formula, symmetry, theory, result
ordered Sb2Te0.5Se2.5, R-3m, r2SCAN+rVV10, volume 28 Å³ per atom
Be8GeSi2As2Se7, P-4m2, r2SCAN, formation energy -0.7 eV per atom
HfSe3(10-2) surface, P2_1/m, r2SCAN+rVV10, surface energy 0.4 J/m²
BaGeSi, P2_1/m, r2SCAN, density 4.38 g/cm³; energy above competing phases 1 meV/atom; cohesive energy 4.07 eV/atom